OsWTa2 (Fm-3m); r2SCAN; root-mean-square Fermi velocity 6.19 10⁵ m/s
GaZn3Cu2 (P-3m1); r2SCAN; root-mean-square Fermi velocity 12.02 10⁵ m/s; plasma frequency along a 7.86 eV; plasma frequency along b 7.86 eV; plasma frequency along c 7.72 eV
Pd2Si (I4/mmm); r2SCAN; root-mean-square Fermi velocity 9.34 10⁵ m/s
In3Ni2Sc3 (P-62m); r2SCAN; root-mean-square Fermi velocity 4.57 10⁵ m/s; plasma frequency along a 2.89 eV; plasma frequency along b 2.89 eV; plasma frequency along c 5.52 eV
Ta2CN (P6_3/mmc); r2SCAN; root-mean-square Fermi velocity 4.80 10⁵ m/s; plasma frequency along a 4.46 eV; plasma frequency along b 4.46 eV; plasma frequency along c 4.96 eV
PtSi2 (Cmce); r2SCAN; root-mean-square Fermi velocity 8.16 10⁵ m/s; plasma frequency along a 5.16 eV; plasma frequency along b 3.96 eV; plasma frequency along c 4.35 eV
BiSe (Fm-3m); r2SCAN; root-mean-square Fermi velocity 10.61 10⁵ m/s; plasma frequency along a 8.70 eV; plasma frequency along b 8.70 eV; plasma frequency along c 8.70 eV
zinc-blende CoN; r2SCAN; root-mean-square Fermi velocity 4.35 10⁵ m/s; plasma frequency along a 4.88 eV; plasma frequency along b 4.88 eV; plasma frequency along c 4.88 eV
Zr2Hf3C2 (P3m1); r2SCAN; root-mean-square Fermi velocity 3.23 10⁵ m/s; plasma frequency along a 3.30 eV; plasma frequency along b 3.30 eV; plasma frequency along c 0.96 eV; ratio of the middle to the lowest plasma frequency 3.5
W3Nb (Immm); r2SCAN; root-mean-square Fermi velocity 9.05 10⁵ m/s
Bi2InO6 (P42/mnm); r2SCAN; root-mean-square Fermi velocity 4.42 10⁵ m/s; plasma frequency along a 2.77 eV; plasma frequency along b 2.77 eV; plasma frequency along c 2.17 eV
Nb2Zr2Ba3KO12 (P-4m2); r2SCAN; root-mean-square Fermi velocity 4.24 10⁵ m/s; plasma frequency along a 2.55 eV; plasma frequency along b 2.55 eV; plasma frequency along c 2.51 eV